| Formula | Symmetry | Theory | Remark | Result | lab value |
|---|---|---|---|---|---|
| La3Mg2Sn4 | C2/m, No. 12 | r2SCAN | - | shear modulus of elasticity 31.3 GPa; Young's modulus 78.8 GPa; Poisson's coefficient ν 0.26; volumetric mass density 6.00 g/cc; bulk modulus 53.6 GPa; A_U 0.89 | - |
| ordered SrPt2In0.5Al1.5 | P-4m2, No. 115 | r2SCAN | - | computed band-gap energy 0.0 eV | - |
| GdPt4In | F-43m, No. 216 | r2SCAN | - | N(E_F) with SOC 0.47 per eV per atom | - |
| Sr4Pt2Au | R-3m, No. 166 | r2SCAN | - | interband imaginary permittivity ε″ at 3 eV 8.5; interband imaginary permittivity ε″ at 5 eV 4.5 | - |
| FeCo2AuN | P4/mmm, No. 123 | r2SCAN | - | bulk modulus B 206 GPa | - |
| C6H7N3O | C2/c, No. 15 | r²SCAN+rVV10 | - | V_zz at the O nucleus -14.1 ×10²¹ V/m²; η_Q(O) 0.46; abs(C_Q) for O 8.71 MHz; highest nuclear quadrupole resonance frequency of oxygen 2.52 MHz | - |
| gallium monoselenide | C2/m, No. 12 | HSE06 | - | computed band-gap energy 2.2 eV | GaSe (phase not stated): band gap = 2.05 eV (298 K) |
| K3LiPb3O8 | R-3m, No. 166 | r2SCAN | - | shear modulus of elasticity 38.0 GPa; Young's modulus 96.8 GPa; Poisson's coefficient ν 0.27; volumetric mass density 6.18 g/cc; bulk modulus 69.7 GPa; A_U 0.56 | - |
| dithallium trisulfide | Cmc21, No. 36 | r²SCAN+rVV10 shifted to the HSE06 gap | - | refractive index in the long-wavelength limit 2.85; electronic part of the relative permittivity (ε_el) 8.15; n at 589 nm 3.30; Δn(λ → ∞) 0.190; refractive-index anisotropy at 589 nm 0.327; direct absorption onset at α = 1 μm⁻¹ 1.64 eV | - |
| SrLaPd2 | Amm2, No. 38 | r2SCAN | - | interband imaginary permittivity ε″ at 0.5 eV 40; interband imaginary permittivity ε″ at 0.75 eV 17; interband imaginary permittivity ε″ at 1 eV 12; interband imaginary permittivity ε″ at 1.25 eV 19; interband imaginary permittivity ε″ at 1.5 eV 17; interband imaginary permittivity ε″ at 2 eV 12 | - |
| SrEu2Al2Ge4 | C2/m, No. 12 | r2SCAN | - | total magnetic moment per atom 1.6 μB per atom | - |
| Rb4HgF6 | R-3c, No. 167 | r2SCAN | - | minimum mercury–fluorine bond distance d_min 2.32 Å; minimum rubidium–fluorine bond distance d_min 2.75 Å | - |
| Ti3TaC4 | Pm-3m, No. 221 | r2SCAN | - | lightness (L*) 71; colour parameter a* -1; colour coordinate b* -3; C*_ab 3 | - |
| Y2Rh5CuSi2 | P4/mbm, No. 127 | r2SCAN | - | V_zz at the Si nucleus -1.20 ×10²¹ V/m²; η_Q(Si) 0.65 | - |
| Rb3RuO5 | P3121 | r2SCAN | - | average electron effective mass 14.00 m0 | - |
| ordered Sr0.25Ca0.75Pd2 | R3m, No. 160 | r2SCAN | - | ΔH_f -0.7 eV atom⁻¹ | - |
| FrY(BH4)4 | I41/a, No. 88 | r²SCAN shifted to the HSE06 gap | - | direct absorption onset at α = 1 μm⁻¹ 7.46 eV; computed onset–gap separation (E_onset − E_gap) 0.02 eV; direct absorption onset at α = 10 μm⁻¹ 7.56 eV; linear absorption coefficient (direct transitions, 589 nm) 0.00 per μm; photovoltaic efficiency limit of a 0.5 μm film from direct optical transitions 0.0 % | - |
| Tl3PaPu2Te6 | C2/m, No. 12 | r²SCAN+rVV10 | - | Pa spin moment magnitude (with SOC) 1.07 μ_B; Pu spin moment magnitude (with SOC) 5.02 μ_B | - |
| CsCuHgSe2 | Cmme, No. 67 | r²SCAN+rVV10 | - | computed spin-orbit-corrected direct band-gap energy 1.79 eV | - |
| MgNi4Al3 | P4/mmm, No. 123 | r2SCAN | - | N(E_F) 0.44 per eV per atom | - |
| Y3Al2 | P4/mbm, No. 127 | r2SCAN | - | Drude plasma frequency 2.32 eV; Fermi velocity v_F (rms) 2.68 ×10⁵ m/s; resistivity–mean free path product (ρλ) 26.5 ×10⁻¹⁶ Ω m²; ħω_p,min 2.11 eV; ω_p,max 2.69 eV; best-axis ρλ 18.9 ×10⁻¹⁶ Ω m² | - |
| ordered CdTe0.8S0.2 | R3m, No. 160 | r²SCAN+rVV10 | - | V_zz at the S nucleus -3.31 ×10²¹ V/m²; η_Q(S) 0.00; abs(C_Q) for S 5.56 MHz; highest nuclear quadrupole resonance frequency of sulfur 2.78 MHz | - |
| Ni2PtF8 | C2/m, No. 12 | r²SCAN+U | - | second-order elastic constant C46 -5.0 GPa | - |
| LuNiGa | Pnma, No. 62 | r2SCAN | metallic, and in good metals electrons carry most of the heat | K/μ 2.97; longitudinal speed of sound 4.00 km s⁻¹; transverse elastic wave velocity v_t 1.93 km s⁻¹; average acoustic velocity 2.16 km s⁻¹; Debye temperature T_D 252 K; minimum lattice thermal conductivity 0.67 W/m-K | - |